Calculations on a neutral Nb monovacancy (V$_\text{Nb}$) (site 1 of 2) in hexagonal ordered Ta$_{0.25}$Nb$_{0.75}$C (space group #187) (32-atom cell) with PBE (remark: doubtful: the average over energy may be far from the value at the Fermi level itself, and can even change the other way) yield a density of states within about 0.4 eV of the Fermi level of 0.353 states/eV per atom. With PBEsol, we obtain for cubic intermetallic Mo$_6$AlPt (space group #200) a density of states within about 0.4 eV of the Fermi level of 0.657 states/eV per atom. Calculations on P substituting for C (P$_\text{C}$) in tetragonal NbHfCN (space group #123) (25% P) with BLYP yield a density of states within about 0.4 eV of the Fermi level of 0.299 states/eV per atom. With PW91, we obtain for Pb substituting for Al (Pb$_\text{Al}$) in zinc-blende AlP (space group #216) (1 in 16) (remark: doubtful) a net spin moment of the cell of 0.916 μB. With optB88-vdW, we obtain for the (11$\bar{2}$0) rhombohedral Al$_4$GaAs$_4$Sb surface (space group #160) (8.3 Å film) (remark: doubtful: it includes the strain energy of another functional's geometry) a surface energy of 0.77 J/m². With PBE, we obtain for triclinic cobalt nickel cadmium antimonide CoNiCd$_2$Sb$_8$ (space group #2) a density of states within about 0.4 eV of the Fermi level of 0.616 states/eV per atom and an energy of mixing from NiCdSb4 and CoCdSb4 in the P21/c structure of 0.150 meV/atom. Calculations on the (111) cubic Li$_2$S surface (16.5 Å film) with HSE03 yield an ionization energy of 5.22 eV. Calculations on the (010) monoclinic BaNCSCl surface (space group #11) (11.4 Å film) with PBEsol yield a surface energy of 0.30 J/m². With PBEsol, we obtain for Al substituting for Si in Hf2SnSiO8 (space group I-4m2) (1 in 4) a lattice constant a of 6.657 Å, a lattice constant c of 6.458 Å, a mean distance from the doped site to its 4 nearest neighbours of 1.750 Å and a change in volume per atom of 0.814 %. Calculations on a neutral Ti-on-Zr antisite defect (Ti$_\text{Zr}$) in tetragonal hafnium zirconium titanium oxide HfZr$_2$TiO$_8$ (space group #111) (24-atom cell, from the pure elements) with SevenNet-l3i5 (machine-learned potential) yield a formation energy of 1.60 eV. Calculations on a sheet of ZnWO4 (space group C2/c) (1 layer) with PBE yield an electron affinity of 4.18 eV. With RPBE+D3, we obtain for the (11-20) surface of InAlPAs (space group R3m) (8.2 Å film) an electron affinity of 3.82 eV.